Computed values

We ran HSE06 on r2SCAN+rVV10 geometries on polar orthorhombic (Pca21) ZrO2 with Ba on 3.12% of the cation sites and compensating vacancies on 1.56% of the O sites ((111) film at -3% biaxial strain, one quasi-random Zr31BaO63 cell, lowest unconstrained path found for polarization reversal in 32 formula units) and found that its theoretical band gap (at the transition state) is 5.2 eV. When a SrTiO3-based perovskite alloy with 1 Ga on the Ti sublattice and 1 F on the O sublattice per 8 formula units (lowest arrangement found, stress-free, space group Pm) is calculated with DD-PBE0 on r2SCAN+rVV10 geometries (remark: not checked against measurements; its symmetry isn't settled), the theoretical band gap is 3.5 eV. We ran HSE06 on r2SCAN+rVV10 geometries on polar o-phase ZrO2 with Si on 6.25% of cation sites, the dopants occupying neighbouring cation planes one after another, perpendicular to the Pca2_1 c axis (stress-free, Zr30Si2O64 cell, uniform polarization reversal through the tetragonal structure) and found that its theoretical band gap (at the transition state) is 5.5 eV. We ran G0W0@PBEsol on r2SCAN+rVV10 geometries on perovskite-phase BaSnO3 ((111) film at 0% biaxial strain, space group Pm-3m) (remark: not checked against measurements) and found that its theoretical band gap is 2.7 eV. We ran HSE06 on r2SCAN+rVV10 geometries on polar orthorhombic (Pca21) Hf0.5Zr0.5O2 with Sm on 6.25% of the cation sites and compensating vacancies on 1.56% of the O sites (stress-free, one quasi-random Hf15Zr15Sm2O63 cell, uniform polarization reversal with the polar and spacer layers swapping roles) (remark: 4f levels left out) and found that its theoretical band gap (at the transition state) is 5.1 eV. When wurtzite GaN co-doped with Mg (8.33% of cation sites) and Nb (4.17% of cation sites) (stress-free, one quasi-random Ga42Mg4Nb2N48 cell, uniform polarization reversal through the layered hexagonal structure) is calculated with HSE06 on r2SCAN+rVV10 geometries, the theoretical band gap (at the transition state) is 2.6 eV. We ran HSE06 on r2SCAN+rVV10 geometries on monoclinic (P21/c) ZrO2 with Y on 6.25% of the cation sites, compensating vacancies on 1.56% of the O sites and uncompensated vacancies on 3.12% of the O sites (stress-free, one quasi-random Zr30Y2O61 cell) (remark: not checked against measurements) and found that its theoretical band gap (counting any defect levels) is 2.0 eV. When TiO2 (anatase, 16 f.u.) with Al on 1 of the Ti sites and F on 1 of the O sites (lowest arrangement found, stress-free, space group Pm) is calculated with HSE06 on r2SCAN+rVV10 geometries (remark: not checked against measurements), the theoretical band gap is 3.7 eV. We ran HSE06 on r2SCAN+rVV10 geometries on wurtzite AlN with Mg on 2.08% of the cation sites and O on 2.08% of the anion sites (stress-free, one quasi-random Al47MgN47O cell, lowest unconstrained path found for polarization reversal in 48 formula units) and found that its theoretical band gap (at the transition state) is 4.8 eV. We ran HSE06 on r2SCAN+rVV10 geometries on the Ruddlesden-Popper form of Sr5Ti4O13 ((001) film at -2% biaxial strain, space group Ccce) (remark: not checked against measurements) and found that its theoretical band gap is 3.6 eV. We ran r2SCAN+rVV10 on tetragonal (P42/nmc) ZrO2 with Gd on 12.5% of the cation sites, Ti on 6.25% of the cation sites and compensating vacancies on 3.12% of the O sites (stress-free, one quasi-random Zr26Gd4Ti2O62 cell) (remark: not checked against measurements; 4f levels left out) and found that its theoretical band gap (counting any defect levels) is 3.7 eV. When rutile TiO2 with 2 Al for Ti and 1 O vacancy in 16 formula units (lowest arrangement found, (110) film strained 50% of the way to the lattice of IrO2, space group Cm) is calculated with r2SCAN+rVV10 (remark: not checked against measurements; the rutile cell can't hold a distortion that may lower it; for one orientation of the dopants), the theoretical band gap is 2.4 eV. When tetragonal (P42/nmc) Hf0.5Zr0.5O2 with Gd on 6.25% of the cation sites and F on 3.12% of the anion sites (stress-free, one quasi-random Hf15Zr15Gd2O62F2 cell) is calculated with DFT-HSE06 (remark: not checked against measurements; the tetragonal cell is distorted, and is tetragonal only on average; 4f levels left out), the theoretical band gap (counting any defect levels) is 5.9 eV. When polar orthorhombic (Pca21) ZrO2 with Gd on 6.25% of the cation sites and Ta on 6.25% of the cation sites (stress-free, one quasi-random Zr28Gd2Ta2O64 cell, lowest unconstrained path found for polarization reversal in 32 formula units) is calculated with HSE06 on r2SCAN+rVV10 geometries (remark: 4f levels left out), the theoretical band gap (at the transition state) is 5.4 eV. When polar orthorhombic (Pca2_1) Hf0.5Zr0.5O2, La on 6.25% of cation sites, Ge on 3.12% of cation sites, compensating O vacancies on 1.56% of O sites (stress-free, one quasi-random Zr15Hf14La2GeO63 cell, uniform polarization reversal with oxygen crossing the cation planes, through Pbcm) is calculated with HSE06 on r2SCAN+rVV10 geometries, the theoretical band gap (at the transition state) is 5.2 eV. We ran HSE06 on r2SCAN+rVV10 geometries on P21/c ZrO2 with 3.12% of the cations replaced by Sr, charge-balanced by O vacancies at 1.56% site concentration (clamped to the polar phase's (001) plane at +2% biaxial strain, in its own lowest orientation, one quasi-random Zr31SrO63 cell) (remark: not checked against measurements) and found that its theoretical band gap (counting any defect levels) is 5.2 eV. We ran HSE06 on r2SCAN+rVV10 geometries on Ti-doped antipolar orthorhombic Pbca Hf0.5Zr0.5O2 with 6.25% of the cation sites occupied by Ti (clamped to the polar phase's (111) plane at 0% biaxial strain, in its own lowest orientation, one quasi-random Hf15Zr15Ti2O64 cell) (remark: not checked against measurements) and found that its theoretical band gap (counting any defect levels) is 4.7 eV. When wurtzite Al0.67Sc0.33N with Ca on 2.08% of the cation sites and O on 2.08% of the anion sites (stress-free, one quasi-random Al31Sc16CaN47O cell, lowest unconstrained path found for polarization reversal in 48 formula units) is calculated with HSE06 on r2SCAN+rVV10 geometries, the theoretical band gap (at the transition state) is 4.1 eV. We ran DFT (LDA) on perovskite-phase LaAlO3 ((110) film at 0% biaxial strain, space group C2/c) (remark: not checked against measurements; its symmetry isn't settled) and found that its theoretical band gap is 3.9 eV. We ran HSE06 on r2SCAN+rVV10 geometries on wurtzite GaN with Hf on 18.8% of the cation sites and compensating vacancies on 6.25% of the cation sites (stress-free, one quasi-random Ga36Hf9N48 cell) (remark: this method missed its lab check) and found that its theoretical band gap (counting any defect levels) is 2.1 eV. We ran r2SCAN+rVV10 on P21/c HfO2 with 6.25% of the cations replaced by Sr, charge-balanced by O vacancies at 3.12% site concentration (clamped to the polar phase's (111) plane at 0% biaxial strain, in its own lowest orientation, one quasi-random Hf30Sr2O62 cell) (remark: not checked against measurements; the monoclinic phase is strongly distorted) and found that its theoretical band gap (counting any defect levels) is 4.1 eV. When monoclinic (P21/c) HfO2 with La on 12.5% of the cation sites, Ce on 6.25% of the cation sites and compensating vacancies on 3.12% of the O sites (stress-free, one quasi-random Hf26La4Ce2O62 cell) is calculated with r2SCAN+rVV10 (remark: not checked against measurements), the theoretical band gap (counting any defect levels) is 2.0 eV. We ran HSE06 on r2SCAN+rVV10 geometries on HfO2 in the tetragonal P42/nmc structure with Al replacing 6.25% of the cations, charge-balanced by vacancies on 1.56% of the O sites (clamped to the polar phase's (111) plane at +3% biaxial strain, in its own lowest orientation, one quasi-random Hf30Al2O63 cell) (remark: not checked against measurements; the tetragonal cell is distorted, and is tetragonal only on average) and found that its theoretical band gap (counting any defect levels) is 6.0 eV. When zinc blende Al0.67Sc0.33N doped with Ge on 6.25% of cation sites, charge-compensated by cation vacancies on 2.08% of cation sites (stress-free, one quasi-random Al28Sc16Ge3N48 cell) is calculated with HSE06 on r2SCAN+rVV10 geometries (remark: this method missed its lab check), the theoretical band gap (counting any defect levels) is 3.0 eV. We ran DFT-HSE06 on wurtzite AlN co-doped with Zn (16.7% of cation sites) and Ta (8.33% of cation sites) (stress-free, one quasi-random Al36Zn8Ta4N48 cell) (remark: this method missed its lab check) and found that its theoretical band gap (counting any defect levels) is 2.8 eV. We ran r2SCAN+rVV10 on the 180° domain wall on the (21-30) plane in wurtzite ZnSe (an IDB* with a kink every 2½ cells, whose step moves those kinks, at +3% biaxial strain across the polar axis) (remark: not checked against measurements; small changes of the gap are unreliable) and found that its theoretical band gap (of a single domain, on the supercell's k-mesh) is 1.7 eV, its theoretical band gap (with the walls, on the supercell's k-mesh) is 1.7 eV, its valence band edge relative to a single domain's is 0.02 eV and its conduction band edge relative to a single domain's is 0.01 eV. When polar orthorhombic (Pca21) ZrO2 with Lu on 6.25% of the cation sites and compensating vacancies on 1.56% of the O sites (stress-free, one quasi-random Zr30Lu2O63 cell) is calculated with HSE06 on r2SCAN+rVV10 geometries (remark: not checked against measurements), the theoretical band gap (counting any defect levels) is 4.8 eV. We ran HSE06 on r2SCAN+rVV10 geometries on polar o-HfO2 co-doped on the cation sublattice with La (6.25%) and Ta (6.25%) (stress-free, one quasi-random Hf28La2Ta2O64 cell, uniform polarization reversal with oxygen crossing the cation planes, through Pbcm) and found that its theoretical band gap (at the transition state) is 5.2 eV. We ran DFT-PBEsol on rutile TiO2 with 2 Al_Ti and 1 V_O per 8-f.u. cell (lowest arrangement found, (100) film at -2% biaxial strain, space group P1) (remark: not checked against measurements) and found that its theoretical band gap is 2.2 eV. When rock salt Zn0.67Mg0.33O with Y on 4.17% of the cation sites and compensating vacancies on 2.08% of the cation sites (stress-free, one quasi-random Zn29Mg16Y2O48 cell) is calculated with HSE06 on r2SCAN+rVV10 geometries (remark: this method missed its lab check), the theoretical band gap (counting any defect levels) is 3.5 eV. We ran HSE06 on r2SCAN+rVV10 geometries on a van der Waals stack of 3 MoSe2 monolayers in AbA/BcB/AbA registry (sites lettered from the bottom, anions in capitals) (remark: not checked against measurements) and found that its theoretical band gap is 1.6 eV. When polar orthorhombic ZrO2 with Ce substituting for 6.25% of the cations ((111) film at 0% biaxial strain, one quasi-random Zr30Ce2O64 cell, uniform polarization reversal with oxygen crossing the cation planes, through Pbcm) is calculated with HSE06 on r2SCAN+rVV10 geometries, the theoretical band gap (at the transition state) is 4.0 eV.